monoclinic titanium niobium carbide (Ti₅NbC₃) (C2/m, No. 12)
functional: r²SCAN
E_form: -0.7 eV atom⁻¹

Fe2TiSi (Fm-3m)
functional: RPA on RPBE's orbitals, for r²SCAN's lowest face
RPA surface energy: 2.91 J/m^2

spinel MnFe2O4 (Fd-3m), (100) surface
functional: r²SCAN+U+rVV10
CBM depth below vacuum (semi-local functional): 3.93 eV
IE (semilocal DFT): 4.92 eV

monoclinic osmium palladium antimonide (OsPdSb₆) (C2/m, No. 12), (101̄) facet
functional: r²SCAN+rVV10
E_vac − EF: 4.6 eV

monoclinic actinium rhodium oxide (Ac₅Rh₂O₁₂) (C2/m, No. 12)
functional: HSE
theoretical minimum direct energy gap: 0.12 eV

Sr2TmTaO6 (P21/c)
functional: r²SCAN
remark: 4f moments left out
total magnetic moment per atom: 0.0 μB per atom

triclinic ZnCd₇Mg₈Te₄Se₁₂ (P1, No. 1)
functional: HSEsol
theoretical band gap in the presence of spin-orbit coupling: 2.16 eV
density ρ: 4.64 g/cm³
E_compound − E_competing phases: 55 meV/atom

monoclinic CuLaTeSe (P2₁/c, No. 14), (111̄) facet
functional: r²SCAN+rVV10
surface energy σ: 0.6 J/m^2